Simulation summary

| Crystal | Space group | Theory | Volume [Å3/atom] |
|---|---|---|---|
| titanium tin oxide (TiSn$_{3}$O$_{8}$) | Immm | SevenNet-l3i5+D3(BJ) (machine-learned potential) | 12.0 |